a-SiO₂ (4.1 OH/nm²), C atom (in a molecule with no bond to the surface; bonded to 3 H and C; one of 2 alike) of intact adsorbed iPrOH, surface coverage 0.69 nm⁻² by PBEsol ΔSCF on r2SCAN+rVV10 geometries (remark: its lab check passed, but had no case like this; one small patch, and a learned potential made the glass; the surface is metastable, as it has a lower form) => C 1s core ionization energy (relative to the vacuum level of the surface with no adsorbate, calibrated using one experimental peak) 290.08 eV